Crystal, Symmetry, Method, Result
Ba3Al3P5, R-3c, HSE, calculated band gap 2.1 eV
CrRuIrAl, F-43m, r²SCAN, cohesive energy with spin-orbit coupling 5.48 eV/atom